Simulation summary

Crystal & Symmetry & Case & Functional & Remark & Largest local magnetic moment (spin contribution) [μ_B] & Strain energy per atom [meV atom⁻¹] & ⟨σ$_{∥}$⟩ (tension positive) [GPa] \\
\hline
hexagonal yttrium orthoferrite & #194 & +3% (0001) biaxial strain & r2SCAN & not the ground state & 4.102 & 12.63 & 5.135 \\